Calculated properties

Crystal, Space group, Theory, Result
Sr2Mn(OH)6, "P2_1/c, monoclinic", r2SCAN+U, formation energy per atom -1.86 eV atom⁻¹
NaBa2Cu3S5, "C2/m, monoclinic", r2SCAN, bandgap pressure coefficient αP -37.5 meV/GPa; calculated derivative of the band gap with respect to ln V 1.99 eV; calculated aV (lowest direct gap) 1.75 eV; bulk modulus (K) 53.1 GPa
hexagonal YH3, "P-3c1, trigonal", r2SCAN, yttrium 4d occupation number per atom 1.9; band center ε_4d − E_VBM of occupied Y states -3.72 eV; hydrogen 1s occupation number per atom 1.2; band center ε_1s − E_VBM of occupied H states -4.02 eV
VCrFeGe, F-43m, r2SCAN, spectral position of the reflectivity minimum 460 nm; reflectance at the dip 58 %
Er4Ni2InGe4, C2/m, r2SCAN, modulus of rigidity 63.6 GPa; Young's modulus of elasticity 157 GPa; ν 0.24; density 9.38 g/cm3; bulk modulus (K) 99.9 GPa; Ranganathan–Ostoja-Starzewski anisotropy index 0.24
Fe6O5F7, "P1, triclinic", r2SCAN+U, depth of the opposite-spin VBM below the overall VBM 1.10 eV; width of the fully spin-polarized energy window above the CBM 0.01 eV
Sr2Ag4Zn3In, P-4m2, r2SCAN, CIE L* 92; a* coordinate in CIELAB color space -1; colour coordinate b* 5; metric chroma C*ab 5
PdTi3Se6, "R-3, rhombohedral", r2SCAN, plasma energy 1.92 eV; r.m.s. Fermi speed 3.11 ×10⁵ m/s; product of resistivity and mean free path 44.3 ×10⁻¹⁶ Ω m²; minimum unscreened plasma frequency 1.89 eV; ħω_p (max) 1.94 eV; resistivity–mean free path product along the best axis 41.4 ×10⁻¹⁶ Ω m²